First-principles data

r2SCAN gives an O atom (of a hydroxyl; neighbours Ga at 1.88 Å (which has 4 O), Zn at 2.09 Å (5 O), Zn at 2.25 Å (5 O); H at 0.974 Å; 0.97 Å from the defect) at interstitial H (charge +1; as a hydroxyl; nearest metals Ga at 2.4 Å, Zn at 2.5 Å, Zn at 2.7 Å, Zn at 2.8 Å and Ga at 3.0 Å) in amorphous InGaZnO₄ (remark: not checked against measurements; a learned potential made the glass; without the cell's charged background, about 0.2 eV higher per unit of positive charge; with the core hole its sign may differ) an initial-state O 1s binding energy relative to the average for oxygen in the defect-free film of 1.17 eV and an O 1s BE shift (initial state only, same atom, defective minus pristine) of 1.90 eV.